When SnGeSeTe in R3m (+0.5% biaxial strain parallel to (11-20)) is calculated with PBE0@PBE, the computed smallest direct gap is 1.115 eV. When InGaAl2Sb4 in R3m is calculated with SevenNet-l3i5 (machine-learned potential) (remark: without LO-TO splitting), the top optical phonon is 267 cm⁻¹. When hafnium carbide (HfC) in Fm-3m (same cell size and shape as HfN) is calculated with GGA-PBEsol, the density of states within about 0.2 eV of the Fermi level is 0.143 states/eV per atom. We ran PBE+D3(BJ) on Al$_3$PAs$_2$ in P3m1 (+1% biaxial (0001) strain at constant perpendicular cell length) and found that its energy relative to the unstrained cell is 2.580 meV/atom and its mean in-plane stress, positive in tension is 1.839 GPa.